Simulation summary

Calculations on an erbium dopant on a hafnium site (Er_Hf) in ordered Hf0.5Zr0.5O2 (space group Cmmm, No. 65) with r2SCAN with HSE06 band edges (remark: a further charge may be stable; this method missed its lab check) yield a maximum stable charge state, q_max of 0.00 e and a lowest value of q among the stable charge states of -1 e.